DFT results

* Si4GeSn3 (P2), Bi substituting for Si (site 1 of 3), 12.5% Bi: DFT-r2SCAN mean density of states in a window of roughly ±0.4 eV centred on EF 0.163 states/eV per atom
* LaIrSi3 (I4mm, No. 107), neutral Ir_Si (5-fold site), supercell of 25 atoms: DFT-PBEsol mean density of states in a window of roughly ±0.4 eV centred on EF 0.345 states/eV per atom
* NiAs-type zirconium monotelluride(11-20) (P63/mmc, No. 194), t_film = 3.7 Å: DFT-PBEsol mean density of states in a window of roughly ±0.4 eV centred on EF 1.261 states/eV per atom
* bcc tantalum, neutral O_i, supercell of 32 atoms: DFT-PBE mean density of states in a window of roughly ±0.4 eV centred on EF 1.139 states/eV per atom